Computed values

ReSTe [P-3m1] / PBE+D3(BJ) / density of states within about 0.2 eV of the Fermi level: 0.677 states/eV per atom
delta2-molybdenum mononitride, uniaxial ε_[11-20] = +4.5%, ε⊥ = 0 / DFT (PBEsol) / density of states within about 0.2 eV of the Fermi level: 0.495 states/eV per atom / mean Fermi velocity: 6.553 10⁵ m/s / energy relative to the unstrained cell: 34.42 meV/atom / uniaxial stress, positive in tension: 24.30 GPa
ZrTiN2 [R-3m], lattice fixed to that of ZrMoN2 / DFT-LDA / density of states within about 0.2 eV of the Fermi level: 0.419 states/eV per atom / mean Fermi velocity: 6.315 10⁵ m/s
MnFeAs [P-62m], -1.5% (10-10) biaxial strain / DFT (PBE) (remark: doubtful) / density of states within about 0.2 eV of the Fermi level: 0.415 states/eV per atom / spin polarisation near the Fermi level: -32.50 %
HfTaCN [P3m1], lattice fixed to that of HfWCN / DFT (PBEsol) / density of states within about 0.2 eV of the Fermi level: 0.637 states/eV per atom / mean Fermi velocity: 3.351 10⁵ m/s
WVSeTe3 [P3m1] / DFT-LDA (remark: doubtful) / density of states within about 0.2 eV of the Fermi level: 0.435 states/eV per atom / spin polarisation near the Fermi level: -4.76 %
CaPd2As2 [I4/mmm] / WC / density of states within about 0.2 eV of the Fermi level: 0.380 states/eV per atom
BaCoFeAs2 [I-4m2], +2% biaxial strain in the (001) plane, other dimensions held / DFT (PBE) / density of states within about 0.2 eV of the Fermi level: 0.620 states/eV per atom / energy relative to the unstrained cell: 8.946 meV/atom / mean in-plane stress, positive in tension: 3.629 GPa
Re [P63/mmc] / DFT (PBE) / density of states within about 0.2 eV of the Fermi level: 0.732 states/eV per atom / mean Fermi velocity: 5.252 10⁵ m/s
AgIn [P3m1] / DFT (PBEsol) (remark: doubtful) / density of states within about 0.2 eV of the Fermi level: 0.343 states/eV per atom / mean Fermi velocity: 10.08 10⁵ m/s
ScCl (scandium(I) chloride) [R-3m], lattice fixed to that of YCl / DFT (r2SCAN) / density of states within about 0.2 eV of the Fermi level: 1.325 states/eV per atom / mean Fermi velocity: 1.349 10⁵ m/s
HfNb2N3 [P-3m1], pressure: 7.5 GPa / DFT (PBEsol) / density of states within about 0.2 eV of the Fermi level: 0.393 states/eV per atom
RbC8 (rubidium graphite) [P6/mmm], under biaxial strain of +2% in the (0001) plane, other dimensions fixed / DFT (PBE) / density of states within about 0.2 eV of the Fermi level: 0.249 states/eV per atom / mean in-plane stress, positive in tension: 11.63 GPa
Co3Au3Sn2 [Amm2], uniaxial ε_[100] = -3%, ε⊥ = 0 / DFT (PBEsol) / density of states within about 0.2 eV of the Fermi level: 1.119 states/eV per atom / spin polarisation near the Fermi level: -61.12 % / largest spin moment on one atom: 1.525 μB
HfSeTe [P3m1], [1-100] axis strained uniaxially by +3% / DFT-LDA / density of states within about 0.2 eV of the Fermi level: 0.201 states/eV per atom / mean Fermi velocity: 3.857 10⁵ m/s
CoVSi2 [Pmmm] / DFT (r2SCAN) / density of states within about 0.2 eV of the Fermi level: 0.742 states/eV per atom / mean Fermi velocity: 2.411 10⁵ m/s / shear modulus (Hill average): 38.18 GPa / Young's modulus (Hill average): 108.0 GPa
Si3CGe2 [I-4m2] / r²SCAN+rVV10 (remark: doubtful) / density of states within about 0.2 eV of the Fermi level: 0.044 states/eV per atom
Co2Cu3Al5 [P4/mmm], lattice fixed to that of Pt2Cu3Al5 / DFT (PBE) (remark: doubtful: the k-mesh, or the interpolation on it, may be too coarse) / density of states within about 0.2 eV of the Fermi level: 0.357 states/eV per atom / spin polarisation near the Fermi level: 15.48 %
Ti2W5 [Fmmm] / RPBE / density of states within about 0.2 eV of the Fermi level: 0.829 states/eV per atom
NiAl7 [I4/mmm], under biaxial strain of +3.6% in the (001) plane, other dimensions fixed / DFT (PBE) / density of states within about 0.2 eV of the Fermi level: 0.335 states/eV per atom
C2Ge3Si3 [Cm] / DFT (PBE) / density of states within about 0.2 eV of the Fermi level: 0.120 states/eV per atom
MoCoNi2 [F-43m] / DFT (r2SCAN) / density of states within about 0.2 eV of the Fermi level: 0.837 states/eV per atom / mean Fermi velocity: 2.512 10⁵ m/s / spin polarisation near the Fermi level: 7.33 % / largest spin moment on one atom: 1.641 μB
TiWC [P3m1] / DFT-LDA / density of states within about 0.2 eV of the Fermi level: 0.384 states/eV per atom / mean Fermi velocity: 2.146 10⁵ m/s
Ta2Nb2C2TeS [Pmm2], [010] axis strained uniaxially by +2% / SCAN / density of states within about 0.2 eV of the Fermi level: 0.277 states/eV per atom
InGaO2 [P-6m2] / PBE+D3(BJ) (remark: doubtful) / density of states within about 0.2 eV of the Fermi level: 0.092 states/eV per atom
rhombohedral Sb [R-3m], -1.5% biaxial strain in the (0001) plane / SCAN (remark: doubtful) / density of states within about 0.2 eV of the Fermi level: 0.107 states/eV per atom
NbTaSi4 [F222] / DFT (PBE) / density of states within about 0.2 eV of the Fermi level: 0.308 states/eV per atom
W6RhPt [P4/mmm], -2% (001) biaxial strain / DFT (r2SCAN) / density of states within about 0.2 eV of the Fermi level: 0.831 states/eV per atom / energy relative to the unstrained cell: 11.20 meV/atom / mean in-plane stress, positive in tension: -6.074 GPa
VNb2CN2 [P3m1], on the lattice of TiNb2CN2 / r²SCAN+rVV10 / density of states within about 0.2 eV of the Fermi level: 0.569 states/eV per atom
Zr2Rh [I4/mcm], -2.25% biaxial strain in the (001) plane / LAK / density of states within about 0.2 eV of the Fermi level: 1.098 states/eV per atom
YZnIn [Imma], [010] axis strained uniaxially by +1.5% / revPBE / density of states within about 0.2 eV of the Fermi level: 0.809 states/eV per atom / energy relative to the unstrained cell: 1.255 meV/atom / uniaxial stress, positive in tension: 1.335 GPa
L12 CuPt3 / DFT (PBE) / density of states within about 0.2 eV of the Fermi level: 0.857 states/eV per atom